aqueous cleavage of the Ti-N bond of Ti(OH)3-NHTi(OH)3 (a cluster model of the oxidised surface of a nitride of Ti) by two HF, reactants plus 3 explicit H2O, preformed etchant complex conc. 1 M, incoming group attaches to the metal first; ωB97M-V/SMD//B3LYP-D4 (remark: this method missed its lab check; rough, as its top isn't a saddle; the metal has fewer neighbors than in many solids, so may react far more easily than its film; the metal may hold too few waters; ωB97M-V's barriers on metals are below measured ones; forms with a further bridge, which can be much lower, were left out); gas-phase electronic energy term in the Gibbs free energy barrier ΔG‡ at 25 °C: 4.5 kJ mol⁻¹; implicit-solvent correction to the activation free energy at 25 °C: 40.6 kJ mol⁻¹; zero-point energy contribution to the Gibbs free energy of activation at 25 °C: -5.1 kJ mol⁻¹; thermal enthalpy term ΔH‡_therm of the Gibbs energy of activation at 25 °C: -0.8 kJ mol⁻¹; entropic component of the activation free energy (−TΔS, 25 °C): 2.2 kJ mol⁻¹
hexagonal Ru (P6_3/mmc), freestanding (10-10) thin film (t = 0.7 nm), ordered hydrogen adlayer of 8.7 atoms per nm² on top of a slab of 6 atomic layers, each face cut at a plane of ruthenium 0.78 Å above the next plane; PBEsol on rescaled r²SCAN geometries (remark: functionals differ widely on its moments); DOS at EF per conductor atom: 1.25 states/(eV atom)
O-site vacancy in a low-density amorphous InGaZnO4 model (5.53 g/cm³), mean value over samples; HSE06 (relaxed in HSE06) + transition-state theory with r²SCAN prefactors (remark: a learned potential made the glass; not checked against measurements); log10 of the defect diffusion coefficient in cm²/s for charge state +2 at 100 °C: -20.6; log10 of the defect diffusion coefficient in cm²/s for charge state +2 at 200 °C: -16.6; log10 of the defect diffusion coefficient in cm²/s for charge state +2 at 300 °C: -14.0; log10 of the defect diffusion coefficient in cm²/s for charge state +2 at 400 °C: -12.2
Pt(MeCp)Me3 adsorbed on Si0.5Ge0.5(100)-(2×1), with one H on each dimer atom, coverage 0.82 per nm², intact; ωB97M-V//r²SCAN+rVV10 (remark: not checked against measurements; one random arrangement of the alloy); adsorption energy (negative if bound): -0.67 eV